Simulation summary

Within r²SCAN+rVV10 shifted to the HSE06 gap, Cs3Y2PuSe6 (space group C2/m) is found to have a computed absorption edge offset above Eg of 0.68 eV, a threshold energy for direct absorption of 10 per micrometer of 4.12 eV, a direct absorption coefficient at 589 nm of 0.00 per μm and a maximum theoretical PV efficiency for a 0.5-micrometer-thick absorber (direct absorption only) of 3.3 %.
Within r2SCAN meta-GGA, Sr2MgAg4Ge3 (space group P-4m2) is found to have a plasma energy of 4.28 eV, an RMS Fermi velocity of 5.96 ×10⁵ m/s, a figure of merit ρ0λ of 17.4 ×10⁻¹⁶ Ω m², an ωp,min of 3.79 eV, a maximum Drude plasma frequency of 4.50 eV and a ρλ product along the best axis of 15.7 ×10⁻¹⁶ Ω m².
C15H18N2O2 (space group P1) was studied in r²SCAN+rVV10, where its per-atom electron population of the occupied C(2p) states equals 2.8, its band center ε_2p − E_VBM of occupied C states equals -4.88 eV, its per-atom electron population of the occupied H(1s) states equals 0.7, its band center ε_1s − E_VBM of occupied H states equals -5.31 eV, its per-atom electron population of the occupied O(2p) states equals 4.7 and its band center ε_2p − E_VBM of occupied O states equals -3.27 eV.
Rh5Ga6 (space group Immm, no. 71) was studied in r2SCAN meta-GGA, where its ħω_p (intraband, unscreened) equals 4.27 eV, its lowest principal unscreened plasma frequency equals 3.35 eV, its lowest plasmon frequency equals 18.83 eV, its localized surface plasmon resonance quality factor −ε1/ε2 at 633 nm equals 0.26, its opaque-surface solar absorptance α_sol equals 44 % and its VLT (10 nm film) equals 32 %.
Within r²SCAN+rVV10, Ba2BiUS6 (space group C2/m, no. 12) is found to have an energy above the convex hull of 0.0 meV per atom, an atomisation energy per atom of 4.85 eV atom⁻¹, a ρ of 5.44 g/cm3 and a formation energy per atom including spin-orbit coupling of -1.677 eV atom⁻¹.
Within r²SCAN+rVV10, GaSF (space group Pnnm, no. 58) is found to have an average atomic basin volume of gallium from Bader analysis of 11.1 Å³, an average atomic basin volume of sulfur from Bader analysis of 25.5 Å³ and an average atomic basin volume of fluorine from Bader analysis of 15.1 Å³.
Within r2SCAN meta-GGA, GdPS (space group Pnma, no. 62) is found to have a Weiss temperature of -21 K.
TiCrB2 (space group Amm2) was studied in r2SCAN meta-GGA, where its per-atom electron population of the occupied Ti(3d) states equals 2.9, its DOS-weighted average of E − EF over occupied Ti 3d states equals -2.63 eV, its per-atom electron population of the occupied Cr(3d) states equals 5.2, its DOS-weighted average of E − EF over occupied Cr 3d states equals -2.27 eV, its per-atom electron population of the occupied B(2p) states equals 2.6 and its DOS-weighted average of E − EF over occupied B 2p states equals -4.46 eV.
Within r2SCAN meta-GGA, Y2ScAu (space group Imm2, no. 44) is found to have a mean Bader effective charge QB of Au of -2.50 e.
ScHfZn6 (space group Amm2, no. 38) was studied in r2SCAN meta-GGA, where its mean Bader effective charge QB of Sc equals 1.48 e, its mean Bader effective charge QB of Hf equals 1.35 e and its mean Bader effective charge QB of Zn equals -0.47 e.
Within r²SCAN+rVV10, C13H14Br2Ti (space group C2/c) is found to have a C44 of 7.1 GPa, a C55 of 7.0 GPa, a C66 of 5.1 GPa, a C15 of 1.9 GPa, a C25 of -4.0 GPa and a C35 of -1.9 GPa.
Within r2SCAN meta-GGA, the 121Sb Mössbauer spectrum of Sc6MgSb2 (space group P-62m, no. 189) is found to have a Sb isomer shift δ (vs. InSb) of 1.75 mm/s, an e²qQ for Sb of -0.97 mm/s, a Vzz(Sb) of 2.21 ×10²¹ V/m² and a quadrupole asymmetry parameter for antimony of 0.00.